formula & symmetry & case & method & remark & formation energy per atom [eV per atom] \\
\hline
TaNbTiN$_{3}$ & P$\bar{6}$2c & - & PET-OMat-S (machine-learned potential) & - & -1.3 \\
TaW$_{3}$Si$_{3}$Ge & Pmm2 & - & PBEsol & - & 0.0 \\
BaAl$_{2}$ZrO$_{6}$ & I$\bar{4}$2m & - & SevenNet-l3i5 (machine-learned potential) & - & -2.9 \\
WReSe$_{4}$ & P$\bar{6}$m2 & - & LDA & doubtful: it includes the strain energy of another functional's geometry & -0.4 \\
HgSTe4 & Pmmn & - & PBEsol & doubtful & 0.1 \\
VNbO4 & I-4m2 & - & PBE & doubtful: it includes the strain energy of another functional's geometry & -2.5 \\
Na2KTe3 & P-62m & - & SevenNet-l3i5 (machine-learned potential) & - & -0.8 \\
HfNbC$_{2}$ & P4/mmm & - & PBE & - & -0.8 \\
Mg$_{6}$S$_{2}$Se$_{3}$Te & P3m1 & - & WC & doubtful: it includes the strain energy of another functional's geometry & -1.2 \\
PbFe2HfO6 & R32 & - & r2SCAN & not the ground state; doubtful: it includes the strain energy of another functional's geometry & -2.0 \\
Ge2InGa3S8 & C222 & - & r2SCAN & doubtful: it includes the strain energy of another functional's geometry & -0.4 \\
ordered In$_{0.5}$Ga$_{0.25}$Al$_{0.25}$Sb & Pm & - & PET-OMat-S (machine-learned potential) & - & -0.1 \\
ordered Sn$_{0.3}$Ge$_{0.6}$Si$_{0.1}$ & R3m & - & rSCAN & doubtful: it includes the strain energy of another functional's geometry & 0.1 \\
TaSbO5 & I4mm & - & LDA & doubtful: it includes the strain energy of another functional's geometry & -2.1 \\
PbSn$_{2}$O$_{3}$ & P2$_{1}$/m & - & PBE+D3(BJ) & doubtful: it includes the strain energy of another functional's geometry & -1.3 \\
Sr$_{3}$InNiO$_{6}$ & R$\bar{3}$c & - & PBE+U & - & -2.4 \\
K$_{2}$TiWO$_{6}$ & Amm2 & - & PBE & doubtful: it includes the strain energy of another functional's geometry & -2.5 \\
TaW2MoC4 & Amm2 & - & BLYP & doubtful: it includes the strain energy of another functional's geometry & -0.2 \\
ordered CsSnCl$_{1.5}$Br$_{1.5}$ & P$\bar{4}$m2 & - & PBE+D3 & doubtful: it includes the strain energy of another functional's geometry & -1.6 \\
antiperovskite Sr$_{3}$PbO & Pm$\bar{3}$m & - & PBEsol & - & -1.5 \\
NbWSe$_{3}$Te & P3m1 & - & LAK & doubtful: it includes the strain energy of another functional's geometry & -0.5 \\
Ga$_{5}$AlSb$_{6}$ & P3m1 & - & PBE & - & -0.2 \\
B8 Ba1 Mg1 & Pmn2$_1$, #31 & - & MACE-MPA-0 (machine-learned potential) & - & 0.0 \\
MgNi3O4 & R-3m & - & PBEsol & - & -1.2 \\
TiVO$_{4}$ & I$\bar{4}$m2 & - & PBEsol & - & -2.8 \\
BaPbSn2O6 & P4/mmm & - & r2SCAN & - & -2.0 \\
ordered Cs$_{2}$Zn$_{0.5}$Hg$_{0.5}$Cl$_{4}$ & Pm & - & r2SCAN & - & -1.8 \\
CdCuAl$_{4}$O$_{8}$ & F$\bar{4}$3m & - & PBE & - & -2.3 \\
Ca$_{3}$Cu$_{8}$ & Im$\bar{3}$m & - & PBEsol & - & -0.1 \\
NbReS$_{2}$Se$_{2}$ & P3m1 & - & r2SCAN & doubtful: it includes the strain energy of another functional's geometry & -0.7 \\
Ga$_{3}$PAs$_{2}$ & P3m1 & P3m1 ordered phase, 33% dissimilar pairs & LDA & - & -0.3 \\
WReS$_{2}$Se$_{2}$ & P$\bar{6}$m2 & - & optB88-vdW & - & -0.5 \\